Be$_3$ZnO$_4$ [I$\bar{4}$2m] (+1.5% (001) biaxial strain, out-of-plane dimension fixed) was studied in PBEsol, where its static dielectric constant equals 8.6.

Zn$_5$S$_3$Se$_2$ [R3m] (at 2 GPa) was studied in PBEsol, where its static dielectric constant equals 9.2.

Within PBEsol, Li$_2$CdSnS$_4$ [Pmn2$_1$] (biaxially strained by +1.2% in the (001) plane) is found to have a static dielectric constant of 8.1.

Within PBEsol, InAlP$_2$ [P$\bar{4}$m2] (biaxially strained by -1.5% in the (001) plane) is found to have a static dielectric constant of 12.0.

Within PBE, Zr$_3$Ge$_3$N$_8$ [R3] (remark: doubtful) is found to have a static dielectric constant of 22.8.

Within PBEsol, Ga$_3$Al$_2$InN$_6$ [P31m] is found to have a static dielectric constant of 10.4.

Within PBEsol, silver hydrogen fluoride [R$\bar{3}$m] (at 4 GPa) is found to have a static dielectric constant of 8.7.

Measurements on unstrained AlF3 (R-3c) find a static permittivity of 6. rhombohedral aluminium fluoride (strained +1.5% in shear between [1$\bar{1}$00] and [11$\bar{2}$0]) was studied in PBEsol, where its static dielectric constant equals 4.8.

Within PBEsol, MgSc2S4 [Fd-3m] (started as Fd-3m) is found to have a static dielectric constant of 15.7.

Within LDA, cubic elpasolite Cs$_2$KYF$_6$ is found to have a static dielectric constant of 20.0.

When unstrained Al2O3 (phase not stated) is measured, the static permittivity is 9.7 (ceramic, at 10 GHz). Within PBE+D3(BJ), aluminum oxide [R$\bar{3}$] (+2% axial strain in the [0001] direction) is found to have a static dielectric constant of 9.7.

Within PBEsol, Mg$_4$Se$_3$Te [P3m1] is found to have a static dielectric constant of 7.6.